Simulation summary

Q: What does r²SCAN give for perovskite scandium chromite (remark: not the ground state)?
A: The enthalpy of formation is -3.13 eV atom⁻¹.

Task: estimate the PET-MAD-S 1.6 (machine-learned potential) result for Zn substituting for Al (next to 2 Co and 6 Ru) in Ru2CoAl3 (space group Fmmm) (1 in 12).
Answer: ΔE_sub 1.67 eV

Q: What does r²SCAN+rVV10+SOC give for Vac_{In}× (9-fold site) in InNaSb (space group P1, triclinic) (36-atom cell, from the pure elements) (remark: doubtful: it includes the strain energy of another functional's geometry)?
A: The formation energy E_f is 1.30 eV.

Task: estimate the r²SCAN result for MoSi₇C₈ (space group I4̄m2, tetragonal).
Answer: unit cell dimension a 6.258 angstrom and c-axis length 8.848 angstrom